Crystal, Symmetry, Theory, Hole effective mass mh* harmonically averaged over directions [mₑ]
monoclinic PbZn2SeS3, Cm, r²SCAN+SOC, 0.296